Calculated properties

[r²SCAN molecular dynamics] bare Si(100), with buckled dimers (p(2×2)), one impact of a neutral 5 eV Cl atom, incident along the normal, aimed at a point 0.1 Å from the highest Si atom, on a line that passes 0.10 Å from Si at the top and 1.82 Å from Si 1.4 Å below the top, slab at 0 K, depths below the host's highest atom, negative above it (remark: one trajectory, not a mean): projectile depth after 109.2 fs = -0.78 Å, projectile depth after 148.2 fs = -0.23 Å, projectile depth after 205 fs = -0.88 Å, projectile depth after 245.8 fs = -1.59 Å, projectile depth after 269.8 fs = -1.77 Å, projectile depth after 329.8 fs = -1.88 Å
[RPBE ΔSCF on r²SCAN+rVV10 geometries] adsorbate-free Co(0001), F atom (in F5Mo; bonded to Mo, and to 2 Co of the surface; one of 2 alike) of the adsorbed product of the step MoF6 → MoF5* + F*, coverage 1.19 per nm² (remark: its lab check passed, but had no case like this; the product may have lower forms): F 1s XPS peak position on a Fermi-referenced binding-energy scale calibrated with one measured line = 683.69 eV